Calculated properties

## SrBiSe2F (space group P4/nmm), two-dimensional crystal, 1 monolayer
HSE06+D3 results
theoretical smallest direct gap: 1.028 eV